OH-terminated SiO2(101) (α-cristobalite, single silanols, 4.9 OH nm⁻²), etch step (*O)SiF3 + HBr(g) → *OH + SiBrF3(g) (HBr breaking the last Si-O back bond; once the site has reacted with 2 HF), in-plane cell area of 1.63 nm² by r2SCAN+rVV10 (remark: not checked against measurements; a proton is already shared or passed in the adsorbed state) → E_ads of the reactant (negative if bound) -0.42 eV
aqueous cleavage of the Si-O bond of Si(CH3)2-O in the ring Si(CH3)2O(SiH2O) (a cluster model of a low-k organosilicate) by water, model with 3 extra explicit waters, reacting associatively in pure water by ωB97M-V/SMD//B3LYP-D4 (remark: this method missed its lab check; the change with temperature is unreliable) → activation free energy at 80 °C (largest rise from the reactants or any earlier minimum) 62.0 kJ/mol, base-10 logarithm of the per-bond Eyring rate (s⁻¹) in neat water at 80 °C 3.7, activation free energy at 160 °C (largest rise from the reactants or any earlier minimum) 75.4 kJ/mol, base-10 logarithm of the per-bond Eyring rate (s⁻¹) in neat water at 160 °C 3.9
Be (P63/mmc), under uniaxial tension along [2-1-10], all other stress components relaxed by r²SCAN → lowest normal-mode frequency of a small supercell at tensile strain ε = 12.5% (centre-of-mass translations omitted, negative for an unstable mode) 5.75 THz
one sulfur atom incorporated on the silicon sublattice of NiSi at 3.3 Å below the Ni/Si-terminated (010) face, shortest axis b, longest axis c by r2SCAN+rVV10 on rescaled rev-vdW-DF2 geometries (remark: the same calculation in rev-vdW-DF2 missed its lab check on pure metals) → incorporation energy of S in place of Si (vs. gaseous H2S less H2 for S, crystalline Si for the removed atom) 1.04 eV, E_segr from a like site at 5.0 Å depth to this site (negative if exothermic) 0.04 eV
Ga2O3 with an amorphous structure, Ga atom (bonded to 6 O at 1.94 to 2.19 Å), quenched, defect-free, sample ID 6 by r²SCAN (remark: such values missed their lab check; a learned potential made the glass) → ⁷¹Ga quadrupole coupling C_Q (eQV_zz/h) 15.7 MHz, quadrupole asymmetry parameter η 0.19
wurtzite AlN (P63mc), Hf on Al's site next to Mg on Al's site, charge -1, spin 1/2, about Cs symmetry, nucleus: Hf with 5 N at 2.04 to 2.92 Å, part of the defect and with the most spin by PBEsol on HSE06 geometries (remark: hardly checked against measurements for such a metal; the orbital term is left out, and may be large; the isotropic part lacks core polarization) → ¹⁷⁷Hf Fermi contact hyperfine interaction 89.8 MHz, ¹⁷⁷Hf anisotropic hyperfine parameter b (A∥ = a + 2b) 20.2 MHz
zinc-blende SZn, substitutional vanadium on the Zn site, each chemical potential set to the energy per atom of the pure element by rev-vdW-DF2 with HSE06 band edges (remark: not checked against measurements) → formation energy with the Fermi level at midgap 0.93 eV, most stable charge state with the Fermi level at midgap 1 e
first transition state in the aqueous cleavage of the Ge-Ge bond of Ge(GeH3)(OH)2-GeH3 (a cluster model of germanium) by HF2⁻, 1 further explicit water, etchant at 1 mol/L, associative path; at this point: Ge-F forms by B3LYP-D4/C-PCM → interatomic distance r(Ge-Ge) for the bond to the departing group 2.442 Å, absolute value of the imaginary frequency 73 cm^-1, interatomic distance r(Ge-F) for the developing bond 2.791 Å, ∠(forming bond, bond to LG) 81 °
solid C8H18S2Te (SMILES CC(C)(C)S[Te]SC(C)(C)C), molecular crystal, space group C2/c, 2 formula units per primitive cell by PBE0-D4//rev-vdW-DF2 (remark: the same calculation in rev-vdW-DF2 missed its lab check on differences between like compounds; melting and decomposition are ignored) → vapour pressure at 25 °C expressed as log₁₀(p/Pa) 0.6, vapour pressure at 50 °C expressed as log₁₀(p/Pa) 1.9, vapour pressure at 100 °C expressed as log₁₀(p/Pa) 3.8, vapour pressure at 150 °C expressed as log₁₀(p/Pa) 5.3, T_subl at p_sat = 1 Torr 329 K
β-Si3N4(0001) with 6.0 F and 6.0 NH per nm², etch step (*N)2(*NH)SiF + H2O(g) → (*N)(*NH)SiF(OH) + *NH (H2O breaking the Si-N back bond (to *N)), 1.50 nm² cell by HSE06-D3(BJ)//r2SCAN+rVV10 with a ωB97M-V cluster correction (remark: r2SCAN+rVV10 missed its lab check on barriers) → activation energy from the adsorbed state 1.86 eV, energy of the transition state with respect to the infinitely separated reactants 1.48 eV, activation energy of the reverse reaction 0.75 eV
substitutional P on a Ti site at the C54 TiSi2(001)/bcc Ta(110) coincidence interface, most stable site, one solute atom per 1.18 nm², matched at 6:15 surface cells, rotated by 10.7°, Ta strained by 1.6% and 0.2%, with a the shortest axis and c the longest by r²SCAN (remark: an idealized interface, with no sites tried inside the Ta) → nearest Si neighbor distance of the P solute 2.35 Å, nearest Ta neighbor distance of the P solute 2.40 Å, nearest Ti neighbor distance of the P solute 2.69 Å, net atomic charge of the P solute (Bader) -1.25 e, site volume of the P solute from Voronoi tessellation 15.5 Å3
amorphous indium gallium oxide with an atomic In:Ga ratio of 1:5, Ga atom (bonded to 4 O; 1.88 Å from the defect) at an O vacancy (charge +2; the missing O was bonded to 1 In and 2 Ga; nearest metals Ga at 1.9 Å, In at 2.2 Å, Ga at 2.3 Å, Ga at 3.2 Å and Ga at 3.3 Å) by LAK on r2SCAN geometries (remark: such values missed their lab check; a learned potential made the glass) → ⁷¹Ga quadrupole coupling C_Q (eQV_zz/h) 32.6 MHz
SiO2/Si(111), O atom (bonded to 1 H at 0.96 Å and 1 Si at 1.61 Å with an angle of 115°; 3.1 Å from the defect's centre; 4.5 Å into the amorphous SiO2 from the interface) at a Si dangling bond (backed by two O and one Si) with added F (charge 0; 1.6 Å into the amorphous SiO2 from the interface) in a stack by r2SCAN ΔSCF on HSE06 geometries (remark: atoms' shifts narrowly missed their lab check; one small model of the interface) → O 1s chemical shift from the average binding energy in the bulk-like region of the amorphous SiO2 in the absence of the defect -0.03 eV
the gas-phase protolysis Sc(NH2)Cl2 + NH3 → Sc(NH2)2Cl + HCl by ωB97M-V//ωB97X-D3(BJ) (remark: this method missed its lab check on transition metals' reaction enthalpies) → enthalpy of reaction at 298 K 105.7 kJ/mol, ΔGr at 1 bar and 100 °C 105.7 kJ/mol, ΔGr at 1 bar and 200 °C 105.1 kJ/mol, ΔGr at 1 bar and 300 °C 104.3 kJ/mol, ΔGr at 1 bar and 400 °C 103.3 kJ/mol
amorphous indium zinc oxide with an atomic In:Zn ratio of 1:1, O atom (neighbours Zn at 2.04 Å (which has 3 O), In at 2.10 Å (6 O), In at 2.15 Å (5 O); 2.36 Å from the defect) at an O vacancy with one H 2.2 Å away (charge -1; as H on metal; the missing O was bonded to 2 In and 1 Zn; the metals nearest to the vacant site are Zn at 1.7 Å, In at 1.7 Å, In at 1.9 Å, Zn at 3.1 Å and Zn at 3.5 Å) by r²SCAN (remark: such values missed their lab check; a learned potential made the glass; it may ionize in a larger cell; metals trap two of the electrons, and in HSE06 such forms are almost never as stable as charge +1) → ¹⁷O quadrupole coupling constant (C_Q) 4.86 MHz, quadrupole asymmetry parameter η 0.36
Mg at the coincidence interface of Mo(110) with Si-terminated 3C-SiC(111), one solute atom per 0.84 nm², matched at 6:5 surface cells, rotated by 19.5°, SiC strained by 2.3% and 0.2% by GGA-PBEsol (remark: the same calculation in r2SCAN missed its lab check; an idealized interface, with no sites tried inside the SiC; includes a transfer of charge that parted faces wouldn't have) → Rice-Wang change in work of separation per solute atom, solute on the SiC fracture surface (negative if embrittling) -1.68 eV
amorphous 1:3:2 indium-gallium-zinc oxide, O atom (neighbours Ga at 1.84 Å (which has 4 O), Ga at 1.88 Å (4 O), Ga at 1.98 Å (5 O), In at 2.53 Å (6 O); 2.4 Å from the defect) at an O vacancy (charge +2; the missing O was bonded to 1 In, 2 Ga and 1 Zn; nearest metals In at 2.1 Å, Zn at 2.3 Å, Ga at 2.4 Å, Ga at 2.4 Å and In at 2.8 Å) by r2SCAN with a full core hole (remark: such values missed their lab check; a learned potential made the glass) → O K-edge XAS onset shift vs. the same atom in the defect-free structure 0.43 eV, shift in the center of gravity of the O K-edge absorption relative to the same atom without the defect -0.51 eV
HfO4Zr (Pc), substitutional C on the O site neighboring substitutional W on the Hf site, polar orthorhombic phase, Hf and Zr in alternate (001) planes, charge -2, on the O site with 2 Hf at 2.13 to 2.25 Å and 2 Zr at 2.13 to 2.26 Å, atom: Hf with 6 O at 2.08 to 2.21 Å and 1 C at 2.25 Å, 2.2 Å from the defect by HSE06 ΔSCF on r2SCAN geometries (remark: such values missed their lab check, which had only other elements; the frozen core may make Hf's shifts 10 to 20% too large) → Hf 4f core-level binding energy shift from the defect-free crystal -0.96 eV
interstitial O atom in the vicinity of the a-Al2O3/a-InGa3Zn2O8 interface, 5.8 Å deep into amorphous InGa3Zn2O8 (interface 1), Q = +2 bonded to 1 O, Q = -2 bonded to 1 Ga + 2 In + 1 Zn by HSE (remark: one site in one model; the defect moves or rebonds away from this site; its depth differs with its charge; this method missed its lab check) → (0/-2) charge transition level above the VBM of amorphous InGa3Zn2O8 1.63 eV, (0/-2) charge transition level below the CBM of amorphous InGa3Zn2O8 1.23 eV, (0/-2) charge transition level above the VBM of amorphous Al2O3 1.21 eV, (0/-2) charge transition level below the CBM of amorphous Al2O3 4.22 eV
hydroxylated monoclinic ZrO2(-111) slab carrying 4.5 bridging OH groups per square nanometer, band of the O-H stretch of hydrogen-bonded OH bonded to two Zr (one mode per cell) at the reacting site before the step O-H* + O-HfCl3* → (O)2HfCl2* + HCl (earlier: HfCl4 binds at O-H and loses Cl as HCl), simulation cell of 1.3 nm² by GGA-PBEsol → d_avg of the bonds involved in the stretching mode 0.985 Å
N2O* → NO* + N* on Ru(0001) precovered with 1.3 dmbd nm⁻², 1.59 nm² cell, dmbd: 2,3-dimethylbutadiene by harmonic transition-state theory on rev-vdW-DF2 (remark: this method missed its lab check on clean surfaces' barriers) → log10 k_fwd (s⁻¹) at 200 °C 12.9, log10 k_fwd (s⁻¹) at 300 °C 12.9, log10 k_fwd (s⁻¹) at 400 °C 12.9, log10 of the reverse rate constant in s⁻¹ at 300 °C, per site at unit coverages -6.6, log10 of the probability of reaction per impinging gas molecule at 300 °C, provided the layer does not block it 0.0
amorphous InGaZnO4 surface model (OH coverage = 6.9 nm⁻²), band of the Ga-O stretch of OH bonded to Ga (the higher in wavenumber of 2 such; one mode per cell) at the reacting site before the step O-H* + SiMe3(NMe2) → O-SiMe3* + HNMe2, simulation cell of 1.2 nm² by r2SCAN+rVV10 (remark: not checked against measurements; one small patch, and a learned potential made the glass) → IR intensity per cell with the field normal to the surface 22 km/mol
the gas-phase dissociative ionization e⁻ + TiCl4(NH3) → TiCl4⁺ + NH3 + 2 e⁻ by CCSD(T)//ωB97X-D3(BJ) (remark: not checked against measurements; some of this molecule's thresholds have a large triples correction) → reaction threshold energy from thermochemistry at 0 K 12.05 eV
amorphous 1:2:1 indium-gallium-zinc oxide, O atom (bonded to 1 In and 2 Ga; 3.30 Å from the defect) at an O vacancy holding one H (charge +1; as H on metal; the missing O was bonded to 1 In and 2 Ga; nearest metals Ga at 1.7 Å, In at 2.7 Å, Ga at 2.9 Å, Ga at 3.0 Å and Zn at 3.1 Å) by LAK on r2SCAN geometries (remark: such values missed their lab check; a learned potential made the glass) → ¹⁷O quadrupole coupling constant (C_Q) 4.04 MHz
isolated W adatom on Cu(111) with 25% Mo in the top layer by r2SCAN+rVV10 (remark: this method missed its lab check on metal adatoms; the adatom is metastable, as it's lower once it enters or rearranges the surface; the adatom is partly embedded, or the surface buckles under it; the added element's arrangement is assumed) → energy change on adsorbing an isolated atom on the surface (negative if bound) -4.867 eV
cluster of 2 Ta atoms on the bare TaC(100) surface, lowest-lying isomer found, unreacted with the support by RPBE (remark: the same calculation in r2SCAN+rVV10 missed its lab check; the intact adatom is only metastable) → −E_form per atom of the adsorbed cluster, relative to isolated adatoms (positive = stable) 0.97 eV, detachment energy of one atom to an isolated adatom 1.94 eV
α-AlF3(01-12), six-coordinated site, reaction AlH* + F* + H2(g) → AlH2* + HF(g) at a top Al atom (originally bonded to 6 F), cell area 1.92 nm² by HSE06-D3(BJ)//r2SCAN+rVV10 (remark: not checked against measurements) → energy change on ligand uptake 2.08 eV
Ti2AlC (P63/mmc), Ga migration by the vacancy mechanism, on Al's site, paired with a vacancy of Al by RPBE on r2SCAN geometries (remark: not checked against measurements; activation energies built on it missed their lab check) → in-plane migration barrier, (001) plane 0.82 eV, maximum saddle-point energy of the dopant-moving jumps, with the lowest dopant–vacancy pair as zero 0.65 eV
amorphous HfO2 with 6.7 F per nm², F atom (bonded to Hf of the surface) of reacted F2 (split into 2 × F (on Hf)), coverage 0.84 per nm² by HSE06 ΔSCF on r2SCAN+rVV10 geometries (remark: its lab check passed, but had no case like this; one small patch, and a learned potential made the glass; the surface is metastable, as it has a lower form; other products may be lower) → EB(F 1s) (adsorbate-free surface E_vac = 0, calibrated to one experimental line) 689.06 eV
4H-CSi (P63mc), substitutional Be on the Si site neighboring substitutional Ti on the Si site, most stable geometry for each charge state by DD-r2SCAN (remark: the spin is unsure; not checked against measurements) → lowest eigenvalue of the elastic dipole tensor in charge state 0 (positive for lattice expansion) 2.3 eV, second-largest principal component of the elastic dipole tensor for charge state 0 (positive if the defect expands the lattice) 7.1 eV, elastic dipole tensor, max. principal value (q = 0, > 0 for expansion) 10.3 eV
Ge, As-vacancy complex, at the measured lattice, charge -2, spin 1/2, about Cs symmetry, nucleus: Ge with 3 Ge at 2.48 to 2.53 Å, with the most spin, mean of 2 alike by r2SCAN on HSE06 geometries (remark: probably depends on the cell's size; sensitive to the k-mesh) → spin density integrated over the atom's Voronoi cell 0.150 electrons
clean hexagonal La2O3(0001), ordered monolayer of C6H6O (R-OH → RO* + H*, R = phenyl, H* on a surface anion), molecules packed at 2.99 per nm², 2 to a cell by BEEF-vdW on rev-vdW-DF2 geometries (remark: not checked against measurements; includes a rearrangement of the surface) → reaction energy per molecule relative to the uncoated surface and gas-phase molecules (negative = favorable) -1.39 eV